{"formula": "CsMnFeSb₂", "sg": "P4₂/mmc, No. 131", "xc": "DFT (r2SCAN)", "density [g/cm³]": 5.27, "energy above competing phases [meV/atom]": 55, "cohesive energy [eV/atom]": 3.02, "states at Fermi level [per eV per atom]": 0.30}
{"formula": "Ba₂CoUO₆", "sg": "Fm3̄m, No. 225", "xc": "r2SCAN+U", "formation energy [eV/atom]": -3.04}
{"formula": "HSF", "sg": "P2₁, No. 4", "xc": "DFT (r2SCAN)", "computed band gap [eV]": 2.73}
{"formula": "Li₂UMo₂O₁₀", "sg": "P1̄, No. 2", "xc": "hybrid DFT (HSE06)", "computed band gap [eV]": 4.62}
{"formula": "Zn(OCN)₂", "sg": "C2/m, No. 12", "xc": "rev-vdW-DF2", "volume [Å³/atom]": 12.4}
{"formula": "La₂NiCoO₆", "sg": "R3̄, No. 148", "xc": "DFT (r2SCAN)", "computed least direct gap [eV]": 0.88}
{"formula": "Na₂IrTeO₆", "sg": "R3, No. 146", "xc": "DFT (r2SCAN)", "density [g/cm³]": 6.05, "energy above competing phases [meV/atom]": 24, "cohesive energy [eV/atom]": 4.21}
{"formula": "NdCuSb₂", "sg": "P4/nmm, No. 129", "xc": "DFT (r2SCAN)", "formation energy [eV/atom]": -0.77}
{"formula": "LaFeReO₆", "sg": "P1, No. 1", "xc": "DFT (r2SCAN)", "formation energy [eV/atom]": -2.26}
{"formula": "Cs₃SrTlPb₃", "sg": "P2₁/m, No. 11", "xc": "DFT (r2SCAN)", "volume [Å³/atom]": 47.9}
{"formula": "La₃Cu₃Sb₄", "sg": "I4̄3d, No. 220", "case": "gap: HSE06, wavelength: 589, thickness: 500", "xc": "an independent-particle absorption spectrum (r2SCAN, shifted to HSE06's gap)", "computed height of the onset of absorption above the band gap [eV]": 0.18, "spread of the onset of absorption between polarisations [eV]": 0.00, "absorption coefficient at 589 nm [per μm]": 59.42, "limiting solar efficiency of a film 500 nm thick [%]": 14.6, "refractive index at 589 nm": 4.61, "birefringence at 589 nm": 0.000}
{"formula": "Nd₃Cu₃As₄", "sg": "I4̄3d, No. 220", "xc": "r2SCAN+rVV10", "remark": "4f moments left out", "net magnetic moment [μB/atom]": 0.00}
{"formula": "BaMn₂PuO₆", "sg": "P4/mmm, No. 123", "xc": "r2SCAN+U", "density [g/cm³]": 8.22, "energy above competing phases [meV/atom]": 67, "states at Fermi level [per eV per atom]": 0.32}
{"formula": "RhPS", "sg": "Pca2₁, No. 29", "xc": "DFT (r2SCAN)", "net magnetic moment [μB/atom]": 0.00}
{"formula": "Li2MnFe2O5", "sg": "C2", "xc": "DFT (r2SCAN)", "net magnetic moment [μB/atom]": 0.00}
{"formula": "LiGaS2", "sg": "Pna21", "xc": "hybrid DFT (HSE06)", "net magnetic moment [μB/atom]": 0.00}
{"formula": "Ca2Fe2O5", "sg": "Pmmm", "experimental value": "Ca2Fe2O5 (Pnma): formation enthalpy -2124.2 kJ/mol, or -2.4462 eV/atom (298 K)", "xc": "r2SCAN+U", "formation energy [eV/atom]": -2.36}
{"formula": "NaBeN", "sg": "P6₃/mmc, No. 194", "xc": "DFT (PBE)", "net magnetic moment [μB/atom]": 0.00}
{"formula": "Li5Sc2Nb2C3", "sg": "P-3m1", "xc": "DFT (r2SCAN)", "shear modulus [GPa]": 27, "Young's modulus [GPa]": 66}
{"formula": "BaFe₂(PO₄)₂", "sg": "R3̄, No. 148", "xc": "r2SCAN+U fit to orders, Monte Carlo", "Néel temperature by the fit to orders [K]": 61}
{"formula": "Co₃Se₄O₁₀Cl₂", "sg": "C2/m, No. 12", "xc": "DFT (r2SCAN)", "net magnetic moment [μB/atom]": 0.16}
{"formula": "Ca2RhH5", "sg": "P4/nmm", "xc": "an optimally tuned hybrid with spin-orbit coupling", "computed band gap [eV]": 1.59}
{"formula": "NiCoSe₂", "sg": "P3̄m1, No. 164", "xc": "DFT (r2SCAN)", "volume [Å³/atom]": 16.6}
{"formula": "Li5CSe2", "sg": "C2/m", "xc": "DFT (PBEsol)", "volume [Å³/atom]": 16.1}